Simulation summary

## V4Mo5 [I4/mmm]
HSE06 hybrid DFT results
mean density of states in a window of roughly ±0.2 eV centred on EF: 0.556 states/eV per atom

## YSc2Cu [Cmcm], (110) surface, 12.7 Å film
DFT (PBEsol) results
mean density of states in a window of roughly ±0.2 eV centred on EF: 1.339 states/eV per atom

## ScAsTe (100) [P4/nmm], 5.8-Å-thick slab
HSE06 hybrid DFT results
mean density of states in a window of roughly ±0.2 eV centred on EF: 0.473 states/eV per atom

## ScPd2Cu (100) [I4/mmm], 10.1-Å-thick slab
r2SCAN meta-GGA results
mean density of states in a window of roughly ±0.2 eV centred on EF: 0.412 states/eV per atom

## CoGa2 [I4/mmm]
r2SCAN meta-GGA results
mean density of states in a window of roughly ±0.2 eV centred on EF: 0.529 states/eV per atom

## Ti2CoGa (110) [P4/mmm], 7.8-Å-thick slab
AM05 results
mean density of states in a window of roughly ±0.2 eV centred on EF: 1.044 states/eV per atom

## La6InSn2 (10-10) [P-62m], 7.5-Å-thick slab
HSE06 hybrid DFT results
mean density of states in a window of roughly ±0.2 eV centred on EF: 1.161 states/eV per atom

## Sc3Se2S (001) [Immm], 17.1-Å-thick slab
HISS results
mean density of states in a window of roughly ±0.2 eV centred on EF: 0.359 states/eV per atom